First-principles data

| compound | symmetry | system | experiment | theory | remark | result |
|---|---|---|---|---|---|---|
| Y2RhNiAl | Imm2 | (100) surface, 4.1 Å film | - | PBEsol | - | surface energy γ 1.4 J m⁻² |
| InGa3PAs3 | R3m | (11-20) surface, 10.1 Å film | - | HSE06 | - | surface energy γ 0.6 J m⁻² |
| AuAg4In7 | Amm2 | - | - | r2SCAN | - | electronic density of states near the Fermi level (within about 0.4 eV) 0.356 states/eV per atom |
| CuGaS4Zn2 | I-42m | - | - | LDA | - | theoretical bandgap energy 1.2 eV |
| Ba3Pt7Sn2 | C2/m | neutral Ba-site vacancy (V_Ba) (20-fold site), 36-atom cell | - | HISS | - | electronic density of states near the Fermi level (within about 0.4 eV) 0.298 states/eV per atom |
| AlCu2Ti | P2/m | neutral Ti-on-Al antisite (Ti_Al), 36-atom cell, from the pure elements | - | SOGGA | doubtful: it includes the strain energy of another functional's geometry | E_f 0.2 eV |
| ThSi2-type yttrium disilicide | I41/amd | Pb on the Si site (Pb_Si), 1 in 20 | - | PBEsol | - | electronic density of states near the Fermi level (within about 0.4 eV) 0.398 states/eV per atom |
| chalcopyrite AgAlS2 | I-42d | W substituting for Ag, 1 in 8 | - | r2SCAN | - | net spin magnetic moment per cell 5 μ_B; highest spin moment of any atom 2.743 μ_B |
| Y3Pt2Zn9 | C2/m | neutral Y vacancy (next to 4 Pt and 12 Zn), 28-atom cell | - | PBEsol | doubtful: it relaxed to a cell whose proportions differ from the given one's by over 8% | electronic density of states near the Fermi level (within about 0.4 eV) 0.482 states/eV per atom |
| cotunnite-type zirconia | Pnma | - | ZrO2 (phase not stated): band gap 5.8 eV | HSE06 | - | theoretical bandgap energy 4.4 eV |
| Pb4S5Sn(110) | I4/m | 19.7 Å film | - | HISS | - | theoretical Eg (direct) 1.026 eV |
| Ge4LaRh2Y | C2/m | Si on the Ge site (Si_Ge) (site 2 of 3), 1 in 16 | - | PET-OMAD-S (machine-learned potential) | - | ΔE_sub 0.0 eV |
| Se5V | Cmcm | atomically thin sheet, 1 layer | - | r2SCAN+rVV10 | doubtful: it includes the strain energy of another functional's geometry | E_f -0.4 eV per atom |
| Ag3Pt | Pm-3m | Fe on the Pt site (Fe_Pt), 1 in 8 | - | PET-OMat-S (machine-learned potential) | - | ΔE_sub 1.3 eV |
| MnO6Pd2 | P-31m | - | - | rVV10 | - | cell volume per atom 11 Å^3/atom |
| PdSSn | Pca21 | - | - | HSE06 | - | theoretical widest gap in the density of states around EF 0.359 eV; theoretical E_gap (HOMO-LUMO) 0.359 eV |
| barium hexaboride(110) | Pm-3m | 9.0 Å film | BaB6 (Pm-3m): work function 3.5 eV (thermionic) | r2SCAN | - | work function φ 4.5 eV |
| Li2ScSbS4 | P2/m | - | - | HSE06 | - | cell volume per atom 19 Å^3/atom |
| LaRh2Zn5(010) | Immm | 3.7 Å film | - | PBEsol | - | surface energy γ 1.1 J m⁻² |
| HfMo2O12TiZr2 | P1 | - | - | PBEsol | - | highest spin moment of any atom 1.523 μ_B; E_mix (ref. ZrTiMoO6 and HfZrMoO6, both Cm) -1.479 meV/atom |
| MoS4Ta | R3m | Bi on the Ta site (Bi_Ta), 1 in 4 | - | LDA | - | electronic density of states near the Fermi level (within about 0.4 eV) 0.229 states/eV per atom |
| Hf4Se9SnTe | Cm | neutral Hf-site vacancy (V_Hf) (site 3 of 4), 30-atom cell | - | r2SCAN+D3(BJ) | doubtful: the cell, or its vacuum, may be too small for this result | average outward movement of the atoms coordinating the defect site 0.141 angstrom; displacement d_max of the most displaced host atom 0.716 angstrom |
| Au2Zn3Sn2 | P63/mmc | neutral Au interstitial, 42-atom cell, from the pure elements | - | r2SCAN | doubtful: a label or description may not fit the structure that was computed | E_f 0.8 eV |
| KMnCl3 | I4/mcm | O substituting for Cl (2-fold site), 1 in 24 | - | r2SCAN+rVV10 | - | ΔE_sub 1.2 eV |